According to DFT (PBEsol), a neutral missing antimony atom in cubic Na3SbO3 in I-43m (calculated in a cell of 28 atoms) has a net spin magnetic moment per cell of 3 μB and a maximum spin magnetic moment on a single atom of 0.577 μB.
At the TPSS level, substitutional rubidium on the cesium site in cubic Cs2CuF6 in Fm-3m (x_Rb = 25%) shows a net spin magnetic moment per cell of 2 μB and a maximum spin magnetic moment on a single atom of 0.496 μB.
At the DFT (PBE) level, a neutral aluminum-on-phosphorus antisite defect (next to 3 Ga and 1 P) in rhombohedral GaAlP2 in R3m (calculated in a cell of 28 atoms) (remark: doubtful) shows a net spin magnetic moment per cell of 0.205 μB and a maximum spin magnetic moment on a single atom of 0.015 μB.
According to r²SCAN+D3(BJ)-ATM, a neutral missing magnesium atom in tetragonal MgGa2GeN4 in I-4 (calculated in a cell of 40 atoms) has a net spin magnetic moment per cell of 2 μB and a maximum spin magnetic moment on a single atom of 0.314 μB.
According to DFT (PBE), substitutional copper on the nickel site in zirconium nickel tin half-Heusler (x_Cu = 25%) (remark: doubtful) has a net spin magnetic moment per cell of 0.294 μB and a maximum spin magnetic moment on a single atom of 0.024 μB.
At the r2SCAN meta-GGA level, a neutral missing titanium atom (site 1 of 2) in trigonal BaSr2Ti3O9 in P-3m1 (calculated in a cell of 30 atoms) shows a net spin magnetic moment per cell of 4 μB and a maximum spin magnetic moment on a single atom of 0.569 μB.
According to DFT (PBEsol), substitutional boron on the carbon site in zinc-blende tin carbide (x_B = 25%) (remark: doubtful) has a net spin magnetic moment per cell of 0.312 μB and a maximum spin magnetic moment on a single atom of 0.078 μB.
At the AM05 level, substitutional gallium on the tin site in trigonal ZrSnS2Se2 in P3m1 (sublattice concentration 1/4) (remark: doubtful) shows a net spin magnetic moment per cell of 0.015 μB and a maximum spin magnetic moment on a single atom of 0.004 μB.
At the r2SCAN meta-GGA level, a neutral missing silicon atom in rutile-type silica (calculated in a cell of 48 atoms) (remark: doubtful) shows a net spin magnetic moment per cell of 3.926 μB.
According to r²SCAN+rVV10, substitutional chlorine on the oxygen site (site 1 of 5) in monoclinic Y2GeSiO7 in Cm (sublattice concentration 1/21) has a net spin magnetic moment per cell of 1 μB and a maximum spin magnetic moment on a single atom of 0.301 μB.
At the DFT (PBEsol) level, a neutral missing silicon atom in cubic Zr3SiO8 in P-43m (calculated in a cell of 48 atoms) shows a net spin magnetic moment per cell of 4.001 μB and a maximum spin magnetic moment on a single atom of 0.496 μB.
According to r2SCAN meta-GGA, neutral interstitial hydrogen in orthorhombic Rb2MnS2 in Ibam (calculated in a cell of 30 atoms) (remark: not the ground state) has a net spin magnetic moment per cell of 29 μB and a maximum spin magnetic moment on a single atom of 4.219 μB.